Calculated properties

formula & space group & functional & calculated E_g [eV] \\
\hline
KBa5Po(BO3)3 & Iba2 & HSE06 hybrid DFT & 1.56 \\